Relaxed structures from a DFT study of a neutral Sb atom on N's site in H-covered AlN(0001)-2×2 with N adatoms

They can include metastable forms, forms that only their symmetry keeps from distorting, and reference structures, such as a clean host or a free molecule. Many lattices were held, and may come from another functional. Learned potentials proposed many of the starting structures, and made any amorphous part.

A slab (60 Al, 3 B, 9 F, 15 H, 62 N and 1 Sb atoms), relaxed in r2SCAN+rVV10 with the first 45 atoms held:
150
Lattice="10.7519 0 0 -5.3759 9.3114 0 0 0 27.5" pbc="T T F"
F 0.502 0.077 6
F 2.504 1.078 6
F 7.746 1.948 6
F 5.878 3.181 6
F 7.88 4.182 6
F 2.37 5.052 6
F 0.502 6.285 6
F 2.504 7.286 6
F -3.006 8.156 6
B 1.792 0 6.457
B 7.168 3.104 6.457
B 1.792 6.208 6.457
H 7.168 0 6.987
H -0.896 1.552 6.987
H 4.48 1.552 6.987
H 1.792 3.104 6.987
H -0.896 4.656 6.987
H 4.48 4.656 6.987
H -3.584 6.208 6.987
H -0.896 7.76 6.987
H 4.48 7.76 6.987
N 1.792 0 7.997
N 7.168 0 7.997
N -0.896 1.552 7.997
N 4.48 1.552 7.997
N 1.792 3.104 7.997
N 7.168 3.104 7.997
N -0.896 4.656 7.997
N 4.48 4.656 7.997
N -3.584 6.208 7.997
N 1.792 6.208 7.997
N -0.896 7.76 7.997
N 4.48 7.76 7.997
Al 3.584 0 8.585
Al 8.96 0 8.585
Al 0.896 1.552 8.585
Al 6.272 1.552 8.585
Al -1.792 3.104 8.585
Al 3.584 3.104 8.585
Al 0.896 4.656 8.585
Al 6.272 4.656 8.585
Al -1.792 6.208 8.585
Al 3.584 6.208 8.585
Al -4.48 7.76 8.585
Al 0.896 7.76 8.585
N 3.592 0 10.469
N 8.961 0 10.462
N 6.268 1.544 10.469
N 0.894 1.561 10.476
N -1.784 3.105 10.468
N 3.583 3.105 10.462
N 0.894 4.649 10.468
N 6.265 4.662 10.476
N -1.792 6.207 10.462
N 3.591 6.207 10.468
N 0.894 7.763 10.476
N 6.268 7.753 10.469
Al 7.168 0.001 11.093
Al -0.898 1.554 11.093
Al 4.48 1.553 11.09
Al 1.794 3.11 11.099
Al 7.169 3.101 11.075
Al -0.892 4.654 11.089
Al 4.473 4.657 11.099
Al -3.585 6.21 11.093
Al 1.796 6.201 11.081
Al -0.898 7.76 11.093
Al 4.48 7.755 11.09
Al -3.582 9.309 11.075
N 7.174 0.003 12.973
N 4.477 1.557 12.964
N 9.851 1.553 12.973
N 1.801 3.117 12.982
N 7.169 3.098 12.962
N -0.892 4.657 12.964
N 4.464 4.654 12.982
N -3.582 6.213 12.972
N 1.8 6.194 12.973
N -0.901 7.756 12.972
N 4.477 7.756 12.965
N -3.579 9.308 12.963
Al 3.591 0.009 13.586
Al 0.902 1.558 13.557
Al 6.261 1.55 13.586
Al -1.79 3.116 13.586
Al 3.59 3.094 13.617
Al 0.886 4.657 13.613
Al 6.264 4.654 13.556
Al -1.788 6.195 13.591
Al 3.588 6.217 13.613
Al 0.901 7.75 13.557
Al 6.261 7.764 13.586
Al 3.593 9.302 13.591
N 0.907 1.569 15.416
N 6.253 4.655 15.415
N 0.906 7.741 15.416
N 3.604 0.011 15.469
N 6.253 1.541 15.469
N -1.792 3.126 15.469
N 3.598 3.079 15.518
N 0.868 4.656 15.516
N -1.792 6.185 15.472
N 3.598 6.232 15.516
N 6.253 7.771 15.469
N 3.604 9.3 15.472
Al 1.795 0.021 16.028
Al -0.879 1.565 16.027
Al 7.149 3.112 16.028
Al 7.148 6.199 16.028
Al -0.879 7.747 16.028
Al 1.794 9.29 16.027
Al 1.789 3.098 16.088
Al 4.487 4.656 16.087
Al 1.789 6.213 16.089
Al 4.495 1.526 16.192
Al -0.926 4.655 16.192
Al 4.495 7.785 16.192
N 1.799 0.054 17.865
N -0.853 1.585 17.864
N 7.119 3.125 17.865
N 7.118 6.187 17.865
N -0.852 7.728 17.865
N 1.799 9.258 17.864
N 1.79 3.101 17.961
N 4.485 4.656 17.959
N 1.79 6.211 17.962
N 4.52 1.484 18.253
N -0.975 4.656 18.254
N 4.52 7.828 18.253
Al 0.892 1.544 18.542
Al 6.281 4.656 18.542
Al 0.892 7.768 18.543
Al 8.886 0.187 18.618
Al 6.471 1.523 18.619
Al 8.835 2.945 18.619
Al 3.574 3.124 18.638
Al 0.918 4.656 18.638
Al 3.574 6.188 18.639
Al -1.916 6.366 18.618
Al -4.28 7.789 18.619
Al -1.867 9.125 18.619
N 8.064 1.552 19.802
N -2.688 7.76 19.802
H 0.806 1.395 20.154
H 6.452 4.657 20.154
H 0.805 7.918 20.154
Sb 2.689 4.655 20.704
H 8.065 1.55 20.816
H -2.688 7.759 20.816
H 2.71 4.645 22.389

A slab (60 Al, 3 B, 9 F, 15 H, 62 N and 1 Sb atoms), relaxed in r2SCAN+rVV10 with the first 45 atoms held:
150
Lattice="10.7519 0 0 -5.3759 9.3114 0 0 0 27.5" pbc="T T F"
F 0.502 0.077 6
F 2.504 1.078 6
F 7.746 1.948 6
F 5.878 3.181 6
F 7.88 4.182 6
F 2.37 5.052 6
F 0.502 6.285 6
F 2.504 7.286 6
F -3.006 8.156 6
B 1.792 0 6.457
B 7.168 3.104 6.457
B 1.792 6.208 6.457
H 7.168 0 6.987
H -0.896 1.552 6.987
H 4.48 1.552 6.987
H 1.792 3.104 6.987
H -0.896 4.656 6.987
H 4.48 4.656 6.987
H -3.584 6.208 6.987
H -0.896 7.76 6.987
H 4.48 7.76 6.987
N 1.792 0 7.997
N 7.168 0 7.997
N -0.896 1.552 7.997
N 4.48 1.552 7.997
N 1.792 3.104 7.997
N 7.168 3.104 7.997
N -0.896 4.656 7.997
N 4.48 4.656 7.997
N -3.584 6.208 7.997
N 1.792 6.208 7.997
N -0.896 7.76 7.997
N 4.48 7.76 7.997
Al 3.584 0 8.585
Al 8.96 0 8.585
Al 0.896 1.552 8.585
Al 6.272 1.552 8.585
Al -1.792 3.104 8.585
Al 3.584 3.104 8.585
Al 0.896 4.656 8.585
Al 6.272 4.656 8.585
Al -1.792 6.208 8.585
Al 3.584 6.208 8.585
Al -4.48 7.76 8.585
Al 0.896 7.76 8.585
N 3.592 0.002 10.473
N 8.963 0.002 10.462
N 6.267 1.545 10.473
N 0.89 1.559 10.473
N -1.781 3.103 10.468
N 3.585 3.103 10.466
N 0.892 4.653 10.468
N 6.269 4.664 10.473
N -1.795 6.206 10.462
N 3.589 6.21 10.468
N 6.268 7.749 10.468
N 0.893 7.764 10.473
Al -0.898 1.554 11.103
Al 4.481 1.551 11.098
Al 1.786 3.109 11.088
Al 7.174 3.106 11.07
Al -0.895 4.654 11.091
Al 4.479 4.664 11.088
Al -3.584 6.21 11.103
Al 1.793 6.205 11.086
Al -0.897 7.755 11.088
Al 4.481 7.758 11.091
Al -3.589 9.307 11.07
Al 1.797 9.31 11.088
N 7.181 0.001 12.961
N 4.479 1.553 12.997
N 9.853 1.551 12.989
N 1.788 3.115 12.961
N 7.18 3.104 12.952
N -0.897 4.657 12.964
N 4.473 4.665 12.961
N -3.581 6.21 12.988
N 1.793 6.206 12.979
N -0.903 7.749 12.961
N 4.48 7.761 12.964
N -3.59 9.301 12.952
Al 0.909 1.551 13.57
Al 6.304 1.554 13.557
Al -1.786 3.12 13.604
Al 3.568 3.131 13.562
Al 6.267 4.644 13.57
Al 0.879 4.656 13.603
Al -1.782 6.193 13.608
Al 3.592 6.222 13.603
Al 0.891 7.769 13.57
Al 6.256 7.762 13.603
Al -1.81 9.285 13.557
Al 3.592 9.296 13.608
N 0.939 1.551 15.426
N 6.252 4.618 15.426
N 0.875 7.796 15.426
N 6.283 1.552 15.455
N -1.782 3.126 15.487
N 3.579 3.112 15.458
N 0.873 4.654 15.486
N -1.777 6.188 15.489
N 3.598 6.227 15.486
N 6.248 7.762 15.487
N -1.798 9.302 15.455
N 3.594 9.289 15.489
Al 4.481 1.551 15.78
Al -0.856 1.552 16.017
Al 1.772 6.242 16.018
Al 7.148 6.173 16.017
Al 1.788 3.106 16.108
Al 7.173 3.106 16.109
Al 4.481 4.661 16.108
Al -0.895 7.755 16.108
Al -3.588 9.309 16.109
Al 1.796 9.308 16.109
Al -0.895 4.655 16.211
Al 4.48 7.759 16.211
N -0.782 1.552 17.827
N 7.112 6.11 17.827
N 1.736 6.305 17.828
N 7.201 0.003 17.956
N 1.778 3.134 17.956
N 7.202 3.101 17.957
N 4.462 4.683 17.956
N -0.914 7.733 17.956
N -3.597 9.281 17.957
N -0.895 4.655 18.293
N 4.481 7.759 18.293
Al 8.982 0.167 18.634
Al 0.95 1.552 18.563
Al 8.982 2.936 18.635
Al 6.246 4.61 18.563
Al 1.031 4.758 18.635
Al 3.429 6.142 18.634
Al -1.947 6.273 18.634
Al -4.345 7.657 18.635
Al 0.87 7.805 18.563
Al 6.721 1.552 18.956
Al 3.36 3.492 18.954
Al -2.016 8.923 18.956
N 8.392 1.551 19.888
N 2.525 4.939 19.887
N -2.851 7.475 19.888
H 0.809 1.551 20.173
H 6.316 4.731 20.173
H 0.941 7.683 20.174
Sb 4.48 1.552 20.265
H 8.409 1.551 20.9
H 2.517 4.952 20.899
H -2.859 7.46 20.9

A slab (60 Al, 3 B, 9 F, 15 H, 62 N and 1 Sb atoms), relaxed in r2SCAN+rVV10 with the first 45 atoms held:
150
Lattice="10.7519 0 0 -5.3759 9.3114 0 0 0 27.5" pbc="T T F"
F 0.502 0.077 6
F 2.504 1.078 6
F 7.746 1.948 6
F 5.878 3.181 6
F 7.88 4.182 6
F 2.37 5.052 6
F 0.502 6.285 6
F 2.504 7.286 6
F -3.006 8.156 6
B 1.792 0 6.457
B 7.168 3.104 6.457
B 1.792 6.208 6.457
H 7.168 0 6.987
H -0.896 1.552 6.987
H 4.48 1.552 6.987
H 1.792 3.104 6.987
H -0.896 4.656 6.987
H 4.48 4.656 6.987
H -3.584 6.208 6.987
H -0.896 7.76 6.987
H 4.48 7.76 6.987
N 1.792 0 7.997
N 7.168 0 7.997
N -0.896 1.552 7.997
N 4.48 1.552 7.997
N 1.792 3.104 7.997
N 7.168 3.104 7.997
N -0.896 4.656 7.997
N 4.48 4.656 7.997
N -3.584 6.208 7.997
N 1.792 6.208 7.997
N -0.896 7.76 7.997
N 4.48 7.76 7.997
Al 3.584 0 8.585
Al 8.96 0 8.585
Al 0.896 1.552 8.585
Al 6.272 1.552 8.585
Al -1.792 3.104 8.585
Al 3.584 3.104 8.585
Al 0.896 4.656 8.585
Al 6.272 4.656 8.585
Al -1.792 6.208 8.585
Al 3.584 6.208 8.585
Al -4.48 7.76 8.585
Al 0.896 7.76 8.585
N 8.959 0 10.459
N 6.27 1.545 10.468
N 0.895 1.563 10.481
N -1.787 3.107 10.467
N 3.581 3.104 10.468
N 0.893 4.647 10.473
N 6.267 4.66 10.474
N -1.792 6.209 10.46
N 3.591 6.207 10.47
N 0.891 7.763 10.473
N 6.269 7.752 10.466
N -1.78 9.31 10.469
Al 4.485 1.549 11.087
Al 9.849 1.555 11.086
Al 1.793 3.112 11.107
Al 7.168 3.1 11.082
Al -0.898 4.657 11.088
Al 4.479 4.658 11.095
Al -3.584 6.208 11.091
Al 1.792 6.205 11.078
Al -0.896 7.758 11.102
Al 4.482 7.758 11.088
Al -3.578 9.306 11.068
Al 1.789 9.31 11.092
N 4.486 1.554 12.96
N 9.844 1.554 12.959
N 1.798 3.118 13.015
N 7.168 3.096 12.971
N -0.901 4.665 12.958
N 4.472 4.652 12.976
N -3.582 6.208 12.964
N 1.792 6.2 12.966
N -0.9 7.754 12.985
N 4.481 7.762 12.959
N -3.574 9.305 12.951
N 1.793 9.307 12.968
Al 0.883 1.531 13.524
Al 3.594 0.012 13.59
Al 6.269 1.539 13.598
Al -1.785 3.121 13.595
Al 3.618 3.089 13.59
Al 0.86 4.685 13.599
Al 6.272 4.658 13.568
Al -1.8 6.195 13.614
Al 3.586 6.22 13.594
Al 0.903 7.753 13.582
Al 6.271 7.757 13.581
Al 3.583 9.306 13.588
N 0.892 1.549 15.397
N 6.25 4.656 15.432
N 0.911 7.729 15.448
N 3.605 0.034 15.465
N 8.969 0.005 15.458
N 6.259 1.523 15.479
N -1.775 3.134 15.461
N 3.592 3.067 15.517
N 0.852 4.65 15.519
N -1.809 6.19 15.49
N 3.595 6.228 15.465
N -4.474 7.776 15.452
Al 1.774 3.097 15.764
Al 1.804 0.023 16.038
Al -0.892 1.573 16.041
Al 7.172 3.099 16.004
Al -0.899 7.755 16.013
Al 4.462 4.668 16.067
Al 1.809 6.177 16.113
Al 7.138 6.208 16.083
Al 4.504 7.794 16.142
Al 1.807 9.279 16.079
Al 4.514 1.523 16.243
Al -0.946 4.668 16.322
N 7.129 3.087 17.829
N -0.89 7.768 17.845
N 1.829 0.118 17.859
N -0.844 1.619 17.861
N 4.454 4.678 17.906
N 1.887 6.218 17.932
N 7.029 6.206 17.964
N 4.565 7.872 18.041
N 1.817 9.213 17.955
N -1.19 4.704 18.207
N 4.6 1.478 18.253
Al 6.234 4.586 18.383
Al 0.865 7.675 18.379
Al 6.533 1.518 18.648
Al 8.869 3.009 18.599
Al 3.686 6.31 18.563
Al -1.934 6.37 18.626
Al -1.861 9.176 18.627
Al 8.975 0.156 18.688
Al -4.337 7.883 18.666
Al 0.726 1.298 18.785
Al 4.042 3.177 18.987
Al 1.546 5.51 19.666
H 0.055 0.091 19.836
N 8.103 1.591 19.814
N -2.677 7.815 19.809
H 5.582 3.697 19.88
H 0.453 6.874 19.954
N 3.117 6.243 20.269
Sb 1.838 2.999 20.407
H 8.118 1.589 20.828
H -2.692 7.829 20.823
H 3.567 6.069 21.155

A slab (60 Al, 3 B, 9 F, 15 H, 62 N and 1 Sb atoms), relaxed in r2SCAN+rVV10 with the first 45 atoms held:
150
Lattice="10.7519 0 0 -5.3759 9.3114 0 0 0 27.5" pbc="T T F"
F 0.502 0.077 6
F 2.504 1.078 6
F 7.746 1.948 6
F 5.878 3.181 6
F 7.88 4.182 6
F 2.37 5.052 6
F 0.502 6.285 6
F 2.504 7.286 6
F -3.006 8.156 6
B 1.792 0 6.457
B 7.168 3.104 6.457
B 1.792 6.208 6.457
H 7.168 0 6.987
H -0.896 1.552 6.987
H 4.48 1.552 6.987
H 1.792 3.104 6.987
H -0.896 4.656 6.987
H 4.48 4.656 6.987
H -3.584 6.208 6.987
H -0.896 7.76 6.987
H 4.48 7.76 6.987
N 1.792 0 7.997
N 7.168 0 7.997
N -0.896 1.552 7.997
N 4.48 1.552 7.997
N 1.792 3.104 7.997
N 7.168 3.104 7.997
N -0.896 4.656 7.997
N 4.48 4.656 7.997
N -3.584 6.208 7.997
N 1.792 6.208 7.997
N -0.896 7.76 7.997
N 4.48 7.76 7.997
Al 3.584 0 8.585
Al 8.96 0 8.585
Al 0.896 1.552 8.585
Al 6.272 1.552 8.585
Al -1.792 3.104 8.585
Al 3.584 3.104 8.585
Al 0.896 4.656 8.585
Al 6.272 4.656 8.585
Al -1.792 6.208 8.585
Al 3.584 6.208 8.585
Al -4.48 7.76 8.585
Al 0.896 7.76 8.585
N 8.961 0 10.47
N 0.879 1.542 10.464
N 6.291 1.541 10.456
N -1.787 3.104 10.478
N 3.584 3.104 10.485
N 0.879 4.666 10.458
N 6.289 4.665 10.464
N -1.792 6.207 10.469
N 3.583 6.228 10.458
N 0.894 7.762 10.486
N 6.269 7.755 10.478
N -1.792 9.29 10.456
Al 4.51 1.501 11.031
Al 1.737 3.107 11.041
Al 4.504 4.705 11.041
Al 9.845 1.554 11.11
Al 7.168 3.1 11.097
Al -0.902 4.655 11.104
Al -3.58 6.218 11.11
Al 1.796 6.201 11.1
Al -0.895 7.753 11.11
Al 4.484 7.765 11.105
Al -3.58 9.309 11.097
Al 1.797 9.307 11.11
N 4.517 1.488 12.873
N 1.728 3.113 12.891
N 4.504 4.715 12.891
N 1.809 0.013 13.002
N 9.834 1.557 12.995
N 7.149 3.095 13.002
N -0.908 4.652 12.984
N -3.577 6.229 12.995
N 1.809 6.178 13.01
N -0.892 7.747 12.994
N 4.49 7.769 12.984
N 1.801 9.302 12.994
Al 3.59 3.094 13.177
Al 3.613 0.008 13.633
Al 6.251 1.531 13.633
Al 0.887 1.566 13.595
Al 8.944 3.117 13.628
Al 0.871 4.639 13.638
Al 6.264 4.67 13.595
Al -1.787 6.196 13.615
Al 3.611 6.221 13.638
Al 0.907 7.741 13.594
Al -4.483 7.779 13.628
Al 3.591 9.301 13.615
N 0.776 1.516 15.463
N 6.335 1.46 15.534
N 8.926 3.13 15.532
N 6.363 4.742 15.463
N -1.78 6.186 15.504
N 0.921 7.717 15.462
N -4.485 7.802 15.533
N -1.743 9.211 15.534
N 3.597 9.291 15.504
Sb 3.616 3.049 15.581
N 0.746 4.689 15.555
N 3.631 6.354 15.555
Al 1.818 0.054 16.103
Al 9.777 1.54 16.083
Al 7.108 3.108 16.102
Al 1.808 6.18 16.113
Al -3.534 6.27 16.083
Al -0.854 7.677 16.083
Al 1.843 9.234 16.084
Al 1.358 3.084 16.295
Al -0.994 4.677 16.255
Al 4.714 5.022 16.295
Al 4.51 7.855 16.255
Al 4.711 1.152 16.521
N -0.893 1.565 17.927
N 7.156 6.212 17.927
N -0.858 7.761 17.942
N 1.772 9.279 17.942
N 1.8 0.051 17.958
N 7.12 3.124 17.958
N 1.784 6.222 17.96
N 1.64 3.064 18.129
N 4.591 4.767 18.128
N -0.94 4.678 18.419
N 4.484 7.809 18.419
N 4.529 1.468 18.547
Al 0.901 7.752 18.571
Al 8.865 0.175 18.72
Al 0.829 1.488 18.665
Al 8.849 2.955 18.708
Al 3.478 3.288 18.654
Al 6.362 4.682 18.664
Al -1.895 6.377 18.72
Al -4.294 7.782 18.708
Al 6.483 1.541 18.789
Al 1.043 4.694 18.807
Al 3.479 6.1 18.807
Al -1.887 9.124 18.789
N 8.081 1.551 19.915
N 2.657 4.711 19.947
N -2.694 7.745 19.915
H 0.906 7.742 20.203
H 0.702 1.269 20.273
H 6.614 4.679 20.273
H 8.107 1.552 20.928
H -2.708 7.723 20.928
H 2.704 4.631 20.957

A slab (60 Al, 3 B, 9 F, 15 H, 62 N and 1 Sb atoms), relaxed in r2SCAN+rVV10 with the first 45 atoms held:
150
Lattice="10.7519 0 0 -5.3759 9.3114 0 0 0 27.5" pbc="T T F"
F 0.502 0.077 6
F 2.504 1.078 6
F 7.746 1.948 6
F 5.878 3.181 6
F 7.88 4.182 6
F 2.37 5.052 6
F 0.502 6.285 6
F 2.504 7.286 6
F -3.006 8.156 6
B 1.792 0 6.457
B 7.168 3.104 6.457
B 1.792 6.208 6.457
H 7.168 0 6.987
H -0.896 1.552 6.987
H 4.48 1.552 6.987
H 1.792 3.104 6.987
H -0.896 4.656 6.987
H 4.48 4.656 6.987
H -3.584 6.208 6.987
H -0.896 7.76 6.987
H 4.48 7.76 6.987
N 1.792 0 7.997
N 7.168 0 7.997
N -0.896 1.552 7.997
N 4.48 1.552 7.997
N 1.792 3.104 7.997
N 7.168 3.104 7.997
N -0.896 4.656 7.997
N 4.48 4.656 7.997
N -3.584 6.208 7.997
N 1.792 6.208 7.997
N -0.896 7.76 7.997
N 4.48 7.76 7.997
Al 3.584 0 8.585
Al 8.96 0 8.585
Al 0.896 1.552 8.585
Al 6.272 1.552 8.585
Al -1.792 3.104 8.585
Al 3.584 3.104 8.585
Al 0.896 4.656 8.585
Al 6.272 4.656 8.585
Al -1.792 6.208 8.585
Al 3.584 6.208 8.585
Al -4.48 7.76 8.585
Al 0.896 7.76 8.585
N 3.614 3.107 10.445
N 3.567 9.287 10.445
N 6.27 1.545 10.482
N 0.893 1.558 10.522
N -1.802 3.128 10.451
N 0.88 4.677 10.452
N 6.269 4.661 10.487
N -1.792 6.208 10.475
N 3.591 6.206 10.482
N 6.256 7.724 10.451
N 0.893 7.765 10.487
N -1.753 9.308 10.451
Al 9.772 1.553 11.022
Al 1.834 3.177 11.022
Al -3.541 9.238 11.001
Al 7.159 0.001 11.119
Al 4.483 1.55 11.113
Al 7.161 3.102 11.102
Al -0.895 4.655 11.113
Al 4.485 4.664 11.12
Al -3.581 6.201 11.119
Al 1.797 6.214 11.102
Al -0.892 7.753 11.119
Al 4.481 7.756 11.113
N -3.532 9.222 12.843
N 9.755 1.549 12.855
N 1.845 3.19 12.855
N 7.16 0.008 13.008
Al 0.898 1.548 13.007
N 4.459 1.552 13.005
N 7.159 3.093 12.998
N -0.885 4.637 13.006
N 4.477 4.667 13.008
N -3.569 6.203 13.007
N 1.806 6.211 12.998
N -0.899 7.744 13.007
N 4.491 7.778 13.005
Al 8.962 0.009 13.64
Al 6.245 1.552 13.64
Al 3.576 3.107 13.64
Al 8.96 3.093 13.635
Al 0.906 4.651 13.635
Al 6.273 4.653 13.598
Al -1.777 6.182 13.645
Al 3.598 6.232 13.64
Al -4.47 7.766 13.635
Al 0.898 7.757 13.598
Al -1.802 9.306 13.635
Sb 0.897 1.549 15.367
N 6.273 4.653 15.46
N 0.897 7.757 15.46
N 6.215 1.551 15.552
N 3.692 3.166 15.557
N 8.851 3.163 15.554
N 0.9 4.779 15.554
N -1.762 6.156 15.554
N 3.614 6.257 15.552
N 6.275 7.633 15.554
N -1.684 9.246 15.554
N 3.476 9.249 15.557
Al 7.078 3.129 16.126
Al 4.55 4.72 16.125
Al 7.191 6.114 16.125
Al 1.816 6.298 16.125
Al -0.826 7.693 16.125
Al 1.702 9.283 16.125
Al 4.444 1.55 16.263
Al 9.471 1.551 16.285
Al 1.986 3.436 16.285
Al -0.876 4.621 16.263
Al 4.5 7.79 16.264
Al -3.39 8.975 16.285
N 7.131 3.125 17.981
N 4.52 4.676 17.98
N 7.168 6.162 17.98
N 1.792 6.251 17.98
N -0.856 7.737 17.98
N 1.755 9.287 17.98
N 9.817 1.551 18.082
N 1.813 3.137 18.082
N -3.563 9.276 18.082
Al 0.897 1.55 18.547
N 4.467 1.55 18.48
N -0.888 4.642 18.479
N 4.488 7.771 18.479
Al 6.273 4.654 18.618
Al 0.897 7.758 18.618
Al 8.826 0.149 18.822
Al 6.423 1.55 18.753
Al 8.825 2.953 18.823
Al 3.523 3.295 18.823
Al 1.094 4.697 18.823
Al 3.51 6.077 18.753
Al -1.866 6.336 18.752
Al -4.281 7.716 18.823
Al -1.853 9.118 18.824
N 7.973 1.55 19.984
N 2.735 4.735 19.984
N -2.64 7.678 19.984
H 0.898 1.549 20.191
H 6.273 4.655 20.25
H 0.896 7.758 20.249
H 7.919 1.549 20.998
H 2.763 4.781 20.997
H -2.613 7.63 20.997

A slab (60 Al, 3 B, 9 F, 15 H, 62 N and 1 Sb atoms), relaxed in r2SCAN+rVV10 with the first 45 atoms held:
150
Lattice="10.7519 0 0 -5.3759 9.3114 0 0 0 27.5" pbc="T T F"
F 0.502 0.077 6
F 2.504 1.078 6
F 7.746 1.948 6
F 5.878 3.181 6
F 7.88 4.182 6
F 2.37 5.052 6
F 0.502 6.285 6
F 2.504 7.286 6
F -3.006 8.156 6
B 1.792 0 6.457
B 7.168 3.104 6.457
B 1.792 6.208 6.457
H 7.168 0 6.987
H -0.896 1.552 6.987
H 4.48 1.552 6.987
H 1.792 3.104 6.987
H -0.896 4.656 6.987
H 4.48 4.656 6.987
H -3.584 6.208 6.987
H -0.896 7.76 6.987
H 4.48 7.76 6.987
N 1.792 0 7.997
N 7.168 0 7.997
N -0.896 1.552 7.997
N 4.48 1.552 7.997
N 1.792 3.104 7.997
N 7.168 3.104 7.997
N -0.896 4.656 7.997
N 4.48 4.656 7.997
N -3.584 6.208 7.997
N 1.792 6.208 7.997
N -0.896 7.76 7.997
N 4.48 7.76 7.997
Al 3.584 0 8.585
Al 8.96 0 8.585
Al 0.896 1.552 8.585
Al 6.272 1.552 8.585
Al -1.792 3.104 8.585
Al 3.584 3.104 8.585
Al 0.896 4.656 8.585
Al 6.272 4.656 8.585
Al -1.792 6.208 8.585
Al 3.584 6.208 8.585
Al -4.48 7.76 8.585
Al 0.896 7.76 8.585
N 6.331 1.542 10.414
N 3.554 3.156 10.408
N -1.812 9.256 10.414
N 8.975 0.004 10.477
N 0.912 1.557 10.511
N -1.77 3.098 10.484
N 6.26 4.644 10.511
N 0.891 4.662 10.484
N -1.802 6.197 10.477
N 3.582 6.216 10.484
N 6.267 7.738 10.484
N 0.884 7.78 10.51
Al 4.482 1.549 10.734
Al 7.186 0.008 11.135
Al -0.884 1.552 11.131
Al 1.791 3.124 11.136
Al 7.188 3.092 11.117
Al -0.894 4.653 11.107
Al 4.464 4.667 11.136
Al 1.788 6.215 11.112
Al 7.162 6.197 11.131
Al -0.912 7.748 11.135
Al 4.482 7.757 11.107
Al -3.583 9.289 11.117
N -0.867 1.55 13.036
N 7.303 3.14 13.028
N 1.694 3.201 13.039
N -0.896 4.656 12.992
N 4.445 4.789 13.039
N 1.778 6.233 13.027
N 7.156 6.182 13.036
N -0.931 7.623 13.038
N 4.48 7.76 12.992
N -3.682 9.213 13.028
N 1.928 9.274 13.038
Sb 4.479 1.555 13.073
Al 0.938 1.55 13.631
Al 6.254 4.619 13.631
Al 0.878 7.792 13.631
Al -1.694 3.132 13.664
Al 0.823 4.728 13.664
Al -1.815 6.107 13.669
Al 3.559 6.307 13.663
Al 6.199 7.69 13.663
Al 3.683 9.282 13.669
Al 6.697 1.553 13.83
Al 3.371 3.473 13.837
Al -2.005 8.943 13.83
N 0.91 1.551 15.503
N 6.267 4.644 15.503
N 0.891 7.769 15.503
N -1.758 3.129 15.573
N 0.858 4.671 15.574
N -1.785 6.165 15.576
N 3.59 6.249 15.573
N 6.234 7.743 15.573
N 3.618 9.285 15.576
N 6.35 1.551 15.686
N 3.547 3.169 15.691
N -1.829 9.244 15.686
Al -0.873 1.551 16.141
Al 1.782 6.226 16.142
Al 7.158 6.188 16.141
Al 1.743 0 16.19
Al 4.481 1.551 16.225
Al 1.743 3.102 16.191
Al 7.193 3.147 16.19
Al 4.507 4.698 16.191
Al -0.869 7.716 16.19
Al 1.817 9.267 16.19
Al -0.895 4.655 16.322
Al 4.481 7.758 16.322
N 1.746 0.034 18.025
N -0.871 1.552 17.985
N 1.745 3.068 18.026
N 7.162 3.161 18.025
N 4.535 4.679 18.026
N 1.781 6.227 17.985
N 7.157 6.187 17.985
N -0.841 7.736 18.025
N 1.786 9.253 18.025
N 4.481 1.552 18.423
N -0.895 4.655 18.453
N 4.481 7.759 18.453
Al 0.87 1.551 18.658
Al 6.459 1.551 18.732
Al 3.492 3.265 18.731
Al 6.287 4.678 18.658
Al 0.91 7.736 18.658
Al -1.884 9.15 18.732
Al 8.873 0.161 18.773
Al 8.873 2.942 18.774
Al 1.081 4.66 18.774
Al 3.49 6.051 18.774
Al -1.886 6.364 18.773
Al -4.295 7.754 18.774
N 8.07 1.551 19.945
N 2.686 4.66 19.945
N -2.689 7.754 19.945
H 0.822 1.55 20.286
H 6.311 4.72 20.286
H 0.935 7.695 20.286
H 8.053 1.551 20.959
H 2.696 4.645 20.959
H -2.68 7.769 20.959
